| Formula | Symmetry | System | Functional | Remark | Total magnetic moment per atom [μ_B/atom] |
|---|---|---|---|---|---|
| NpB$_{2}$Ge | R-3m, rhombohedral | - | HSE06 hybrid DFT | - | 0.92 |
| Ag$_{2}$FeCuSb$_{2}$O$_{8}$ | P-4, tetragonal | - | HSE06 hybrid DFT | doubtful: it relaxed to a cell whose proportions differ from the given one's by over 8% | 0.36 |
| YRu3AlBi | No. 187 | - | vdW-DF-C09 | - | 0.07 |
| RbGdSeS | P2/m, monoclinic | fixed CsGdSeS cell | r2SCAN meta-GGA | - | 1.75 |